HSE gives Co2Ge2Lu [I4/mmm, #139] (+3% uniaxial deformation along [001]) a calculated bandgap energy of 0.00 eV.
HSE predicts that GeSeSnTe [P2_1/m, #11] (remark: doubtful: the step to a band edge, which was taken from another method's bands, may not hold here) has a calculated bandgap energy of 0.79 eV.
HSE12s predicts that TeTi3 [P6_3/mmc, #194] has a calculated bandgap energy of 0.00 eV.
vdW-DF-cx gives LiAgSc2Se3Te [P1] a calculated bandgap energy of 1.64 eV.